{"compound": "F_O defect in a-In-Ga-Zn-O with a cation ratio of In:Ga:Zn = 2:2:1", "system": "at an O site originally bonded to In at 2.12 Å, Zn at 2.13 Å, In at 2.19 Å, In at 2.25 Å", "method": "DFT (r2SCAN)", "remark": "a learned potential made the glass; not checked against measurements; one site in one model; in a larger cell the conduction band may take its electrons; includes a lasting rearrangement of the glass", "(+/-) CTL below the CBM [eV]": -1.10}
{"compound": "the gas-phase ion-pair formation e⁻ + V(O)Me2 → V(O)Me⁺ + CH3⁻ + e⁻", "method": "ωB97M-V//ωB97X-D3(BJ)", "remark": "not checked against measurements", "thermochemical threshold E_th(0 K) [eV]": 10.19}
{"compound": "isolated neutral Cl–Os atom pair", "system": "lowest electronic state found, relative to the separate atoms", "method": "scalar-relativistic PBE0", "remark": "not checked against measurements; lacks spin-orbit coupling, which matters here", "interaction potential at an internuclear distance of 1 Å [eV]": 129.9, "interaction potential at an internuclear distance of 1.1 Å [eV]": 80.75, "interaction potential at an internuclear distance of 1.2 Å [eV]": 49.69, "interaction potential at an internuclear distance of 1.3 Å [eV]": 30.20, "interaction potential at an internuclear distance of 1.4 Å [eV]": 17.77, "interaction potential at an internuclear distance of 1.5 Å [eV]": 9.564}
{"compound": "SiHMe3 adsorbed on amorphous SiO2 with 4.1 OH per nm²", "system": "coverage 0.69 per nm², intact", "method": "rev-vdW-DF2//r2SCAN+rVV10", "remark": "the same calculation in r2SCAN+rVV10 missed its lab check; one small patch, and a learned potential made the glass; the surface is metastable, as it has a lower form", "E_slab+ads − E_slab − E_ads,free [eV]": -0.63}
{"compound": "amorphous InGaZnO4", "system": "In atom (neighbours O at 2.08, 2.19, 2.21, 2.22 and 2.42 Å; nearest metal Zn at 2.95 Å; 2.14 Å from the defect) with the most spin in its sphere at an O vacancy (charge +1; the missing O was bonded to 1 In and 3 Zn; nearest metals Zn at 1.9 Å, Zn at 2.1 Å, In at 2.1 Å, Zn at 2.5 Å and Ga at 3.3 Å)", "method": "LAK on r2SCAN geometries", "remark": "not checked against measurements; a learned potential made the glass; it may ionize in a larger cell; the isotropic part lacks core polarization; this form is never the stable one in HSE06", "isotropic hyperfine constant A_iso of ¹¹⁵In [MHz]": 2161, "¹¹⁵In hyperfine coupling tensor principal component (smallest in magnitude) [MHz]": 2110, "¹¹⁵In A-tensor principal value (middle by absolute value) [MHz]": 2113, "principal ¹¹⁵In hyperfine coupling constant of greatest magnitude [MHz]": 2260}
{"compound": "wurtzite Al0.67Sc0.33N with Y on 16.7% of the cation sites", "system": "(0001) film at -3% biaxial strain, one quasi-random Al24Sc16Y8N48 cell", "method": "r2SCAN+rVV10", "remark": "not checked against measurements", "a-axis lattice constant [Å]": 3.302, "c [Å]": 5.224}
{"compound": "the aqueous cleavage of the Hf-N bond of Hf(OH)3-NH2 (a cluster model of the oxidised surface of a nitride of Hf) by H2O2 (keeping its O-O bond)", "system": "3 further explicit waters, etchant at 1 mol/L, a path on which the metal first binds the new group", "method": "PBE0-D3(BJ)/SMD//B3LYP-D4", "remark": "this method missed its lab check; includes the metal's uptake of water; the metal may hold too few waters", "complexation free energy at 25 °C (reactant complex minus separated reactants) [kJ mol⁻¹]": -118.6, "free energy of the Hf–O bond-forming transition state TS1 relative to the isolated reactants at 25 °C [kJ mol⁻¹]": -87.1, "Gibbs free energy at 25 °C of intermediate Int1 (after the metal binds a new ligand other than water, before bond cleavage) referenced to the infinitely separated reactants [kJ mol⁻¹]": -103.7, "free energy of the second transition state (2 hydrogen transfers) with respect to the isolated reactants at 25 °C [kJ mol⁻¹]": -85.7, "free energy of intermediate 2, with the bond unbroken and a new non-aqua ligand on the metal centre, relative to the isolated reactants at 25 °C [kJ mol⁻¹]": -118.4, "ΔG of TS3 vs. separated reactants (Hf-O bond forming, 2 H transfers, 25 °C) [kJ mol⁻¹]": -108.0}
{"compound": "a-Al2O3 with an OH site density of 7.2 sites/nm²", "system": "reaction O-H* + Hf(NMe2)4 → O-Hf(NMe2)3* + HNMe2 (Hf(NMe2)4 = tetrakis(dimethylamido)hafnium) at a full inhibitor layer of acetylacetone (enol) (bound by Hacac + OH* → C5H7O2* + H2O; 3.6 per nm²), less one molecule per cell,, 1.11 nm² cell, gas at 10 Pa", "method": "transition-state theory on r2SCAN+rVV10", "remark": "not checked against measurements; an unconfirmed saddle; one patch of a glass that a learned potential made; the slab has a lower form; with estimated vibrations", "activation energy for reaction out of the adsorbed state from the Arrhenius equation at 250 °C [eV]": 1.25, "log10 of the frequency factor for reaction of the adsorbed molecule in s⁻¹ at 250 °C": 7.6, "common logarithm of the forward reaction rate coefficient (per second, from the adsorbed state) at 250 °C": -4.5, "log10(k_−1/s⁻¹) for the reverse step at 250 °C": 10.4, "decadic logarithm of the reaction probability per incident molecule at 250 °C": -17.0}
{"compound": "non-polar orthorhombic (Pbcn) HfO2 with Al on 6.25% of the cation sites and compensating vacancies on 1.56% of the O sites, with the dopants filling adjacent cation planes in turn, normal to the polar phase's b axis", "system": "stress-free, Hf30Al2O63 cell", "method": "r2SCAN+rVV10", "mean net Bader charge of Al [e]": 2.60, "mean net Bader charge of Hf [e]": 2.73, "mean net Bader charge of O [e]": -1.38}
{"compound": "the gas-phase ion-pair formation e⁻ + SnH(OMe) → SnH⁺ + OCH3⁻ + e⁻", "method": "PBE0-D3(BJ)//ωB97X-D3(BJ)", "remark": "not checked against measurements", "thermochemical threshold E_th(0 K) [eV]": 9.08}
{"compound": "dissociative ionization of gaseous MoO2Br into MoO2 + Br⁺ + 2 e⁻ by electron impact", "method": "r2SCAN-D4//ωB97X-D3(BJ)", "remark": "not checked against measurements", "thermochemical threshold E_th(0 K) [eV]": 15.85}
{"compound": "loss of one F atom from adsorbed AlHF to the surface, forming AlH* and F*, on Al-terminated Al3Ta(110)", "method": "rev-vdW-DF2", "Al-F bond length in the transition state (breaking bond) [Å]": 2.50, "absolute value of the transition-state imaginary frequency, frozen slab [cm⁻¹]": 116, "net QTAIM charge on the adsorbate in the transition state [e]": -0.64, "zero-point energy correction to the forward activation energy [eV]": -0.03}